With r2SCAN+rVV10, we obtain for HgGa2Se3S (P1, No. 1) a hole mass (at 22° from [1−1−1]) of 0.48 m_e, a hole mass (at 18° from the normal to the bc plane) of 0.96 m_e and a hole mass (at 6° from [01−1]) of 1.2 m_e. With r2SCAN+rVV10, we obtain for RhGeS3 (P21/m, No. 11) a field gradient Vzz (Rh) of 3.52 ×10²¹ V/m², a field gradient's asymmetry (Rh) of 0.28, a field gradient Vzz (Ge) of -2.98 ×10²¹ V/m², a field gradient's asymmetry (Ge) of 0.39, a quadrupole coupling size (Ge) of 14.1 MHz and a highest NQR line (Ge) of 2.32 MHz. With r2SCAN+U+rVV10 shifted to the HSE06 gap, we obtain for RbMn2PuCl8 (R32, No. 155) a refractive index at long wavelengths of 1.68, an electronic permittivity of 2.83, a refractive index at 589 nm of 1.70, a birefringence at long wavelengths of 0.029, a birefringence at 589 nm of 0.031 and a Abbe number of 45. With r2SCAN+U, we obtain for Mn3OF5 (P1, No. 1) an electron density of states mass of 4.0 m_e, an effective density of conduction states at 300 K of 2e+20 per cm³, a distance to the next conduction band of its spin of 0.77 eV, a hole mass of 26 m_e, a hole density of states mass of 15 m_e and an effective density of valence states at 300 K of 1.5e+21 per cm³.